Simulation summary

[PBEsol on rescaled r2SCAN geometries] Ni₂Al₃ intermetallic (P-3m1), iodine interstitial (Iᵢ), I pushes one Al aside and takes its lattice position, I2 atmosphere at 1 bar, barring compound formation (remark: not checked against measurements; the lowest interstitial has a host atom off its site, which may take a high barrier to reach; in the undisturbed crystal it would dissolve less, bind to vacancies much more strongly and perhaps move faster): log₁₀ solubility of I (I/host atomic ratio) at 100 °C = -55.3, log₁₀ solubility of I (I/host atomic ratio) at 400 °C = -32.6, log₁₀ solubility of I (I/host atomic ratio) at 800 °C = -21.9
[RPBE on rescaled r2SCAN geometries] titanium aluminum nitride TiAlN₂ (I4₁/amd), iodine interstitial (Iᵢ), I pushes one N aside and takes its lattice position, I2 atmosphere at 1 bar, barring compound formation (remark: not checked against measurements; the small cell strains the interstitial, raising its energy): log₁₀ solubility of I (I/host atomic ratio) at 100 °C = -188.5, log₁₀ solubility of I (I/host atomic ratio) at 400 °C = -106.8, log₁₀ solubility of I (I/host atomic ratio) at 800 °C = -68.8